First-principles data

cubic AlLaO3 [Pm-3m, No. 221] by PBEsol+D3(BJ) => effective mass of electrons 0.51 m₀
AgAuNi2Pd2Sn2 [P3m1], 1 + 1 superlattice by GGA-PBEsol => heat of formation -0.01 eV/atom
InAuB2C2 [P-3m1, No. 164] by r²SCAN+rVV10 (remark: doubtful: it relaxed to a cell whose proportions differ from the given one's by over 8%) => heat of formation 0.42 eV/atom
Bi2Te3, atomically thin sheet by HSE06 hybrid DFT => calculated energy band gap 1.52 eV
Al2Ga2N2PAs [Pm, No. 6], 1/1 SL by GGA-PBEsol => volume 15.7 Å³/atom
In2GaAlSb4 [Pm, No. 6] by PBE+D3(BJ) (remark: doubtful: it includes the strain energy of another functional's geometry) => heat of formation -0.04 eV/atom
BaCaNb2O6 [Amm2, No. 38] by r2SCAN meta-GGA => heat of formation -3.10 eV/atom
YScIn [P3m1, No. 156], 4/4 SL by GGA-PBE => volume 25.8 Å³/atom